DFT results

formula; symmetry; theory; reflectivity for light of wavelength 450 nm [%]; reflectivity for light of wavelength 550 nm [%]; reflectivity for light of wavelength 633 nm [%]; reflectivity for light of wavelength 650 nm [%]
Hf2Co; C2/m; r2SCAN; 52; 57; 56; 56
MgPdGa2; Cmcm; r2SCAN; 57; 56; 67; 69